First-principles data

At the r2SCAN level, cobalt substituting for aluminum (Co_Al) in alpha-Al2O3 (in the q = 0 charge state) shows an average Bader charge of 6 O atoms 1.9 Å from the defect center of -1.50 e, an atoms-in-molecules (AIM) charge of one aluminum atom 2.6 Å from the defect's center of 2.51 e, an average Bader charge of 3 Al atoms 2.8 Å from the defect center of 2.51 e, an average Bader charge of 3 O atoms 3.2 Å from the defect center of -1.67 e and an average Bader charge of 2 Al atoms 3.3 Å from the defect center of 2.51 e.

According to r2SCAN, F on O's site next to Si on Hf's site in monoclinic HfO2 (P21/c) (charge -1, on the O site with 4 Hf at 2.14 to 2.25 Å) has an atoms-in-molecules (AIM) charge of one oxygen atom 2.2 Å from the defect's center of -1.45 e, an average Bader charge of 2 O atoms 2.5 Å from the defect center of -1.30 e, an atoms-in-molecules (AIM) charge of one oxygen atom 2.6 Å from the defect's center of -1.46 e, an average Bader charge of 2 Hf atoms 2.9 Å from the defect center of 2.66 e, an atoms-in-molecules (AIM) charge of one oxygen atom 3.0 Å from the defect's center of -1.45 e and an atoms-in-molecules (AIM) charge of one hafnium atom 3.1 Å from the defect's center of 2.65 e.

At the r2SCAN on r2SCAN+rVV10 geometries level, a surface O atom (bonded to Si, and to Al of the adsorbate; 0.2 Å below the adsorbate-free surface's top heavy atom) beside reacted AlMe2(OiPr) (split into C4H10AlO (on O) and CH3 (on Si)) on amorphous SiO2 surface at a coverage of 4.1 OH per nm² (θ = 0.69 nm⁻²) (remark: one small patch, and a learned potential made the glass; the surface is metastable, as it has a lower form; other products may be lower) shows an initial-state Bader charge of O (no core hole) of -1.63 e and a Bader charge on O in the core-hole state, including the charge of the hole of -0.89 e.

At the r2SCAN on r2SCAN+rVV10 geometries level, an O atom (in C2H7InNO; bonded to H and In; accepting an H bond from O, donating an H bond to O) of the adsorbed product of the step O-In(NMe2)2* + H2O → O-In(NMe2)(OH)* + HNMe2 (earlier: In(NMe2)3 monomer binds at O-H and loses NMe2 as HNMe2) on amorphous InGaZnO4 surface at a coverage of 6.9 OH per nm² (θ = 0.86 nm⁻²) (remark: one small patch, and a learned potential made the glass; the surface is metastable, as it has a lower form; the product may have lower forms) shows an initial-state Bader charge of O (no core hole) of -1.26 e, a Bader charge on O in the core-hole state, including the charge of the hole of -0.78 e and a screening electrons gained by the adsorbate with the core hole (Bader count, which overstates charge transfer) of 0.28.